LDA run on TlGaSTe in P3m1, +3% biaxial strain in the (0001) plane, other dimensions held finished: density of states within about 0.2 eV of the Fermi energy = 0.085 states/eV per atom
r2SCAN run on Ti6C3N2 in C2/m, -1% biaxial strain in the (010) plane finished: density of states within about 0.4 eV of the Fermi energy = 0.343 states/eV per atom, E_strained − E_unstrained = 3.611 meV per atom, ⟨σ∥⟩ (tension positive) = -5.256 GPa